{"compound": "α-cristobalite SiO2(101) with 4.9 single silanols per nm²", "system": "reaction O-SiMe2(NMe2)* + MeOH → O-SiMe2(OMe)* + HNMe2 (co-reactant's ligand exchange; following O-H* + SiMe2(NMe2)2 → O-SiMe2(NMe2)* + HNMe2; the grafted Si is bonded to one O of the surface), 1.63 nm² cell", "method": "ωB97M-V//r2SCAN+rVV10", "remark": "not checked against measurements; includes a rearrangement after desorption; the by-product is still bonded", "ΔE_des of the gaseous product [eV]": -0.60}
{"compound": "hydroxylated HfO2 (monoclinic) (-111), 2.3 terminal + 2.3 bridging OH/nm^2", "system": "reaction O-H* + (O)2Hf(NMe2)2* → (O)3Hf(NMe2)* + HNMe2 (later ligand exchange; following O-H* + Hf(NMe2)4 → O-Hf(NMe2)3* + HNMe2 and then O-H* + O-Hf(NMe2)3* → (O)2Hf(NMe2)2* + HNMe2; the grafted Hf is bonded to four O of the surface), 1.31 nm² cell", "method": "HSE06-D3(BJ)//r2SCAN+rVV10", "remark": "not checked against measurements; may be largely strain", "ΔE_des of the gaseous product [eV]": 1.76}
{"compound": "Si(100)-(2×1) passivated with one H per dimer atom (two per dimer)", "system": "etch step (*Si)SiCl3 + HCl(g) → *SiH + SiCl4(g) (HCl breaking the last Si-Si back bond; once the site has reacted with 2 HCl), 1.18 nm² cell", "method": "rev-vdW-DF2//r2SCAN+rVV10", "remark": "not checked against measurements; includes a rearrangement after desorption; other bonds change too", "energy change on desorption of the gaseous product [eV]": -1.18}
{"compound": "otherwise H-covered Ge(001)-2×1", "system": "reaction GeH3* + H* → GeH2* + H2(g) (elimination from an adsorbed fragment; the group's H leaves with the other site's H) at neighbouring atoms of two dimers in one row (Ge-GeH3 and Ge-H), 2.56 nm² cell", "method": "RPBE//r2SCAN+rVV10", "remark": "not checked against measurements; includes a rearrangement after desorption", "ΔE_des of the gaseous product [eV]": -1.26}
{"compound": "non-crystalline Al2O3 with 7.2 OH groups per square nanometre and Mo(NMe2)3 grafted onto O by amine elimination between Mo(NMe2)4 and a surface O-H group", "system": "reaction Mo(NMe2)3* + H2 → MoH(NMe2)2* + HNMe2, 1.11 nm² cell", "method": "ωB97M-V//r2SCAN+rVV10", "remark": "not checked against measurements; one patch of a glass that a learned potential made; the path was followed in a higher electronic state; the precursor's own reaction is doubtful; the slab has a lower form", "gaseous product desorption energy [eV]": 1.60}